Simulation summary

At the DFT-r2SCAN level, the recoil ejection of Mo from the surface of monolayer of MoS2, then modified (S replaced by 2 O: 5.7 per nm²) (kick along the outward normal to Mo, 3 Mo-S and 3 Mo-O bonds to the surface, 3.67 Å below the highest atom, 1.40 nm² cell at 0 K) shows a mean length of its Mo-S bonds to the surface (before the kick) of 2.40 Å, a mean length of its Mo-O bonds to the surface (before the kick) of 2.12 Å, a Bader charge of the kicked Mo (before the kick) of 1.47 e, a mean Bader charge of the O bonded to it (before the kick) of -0.91 e and a mean Bader charge of the S bonded to it (before the kick) of -0.53 e.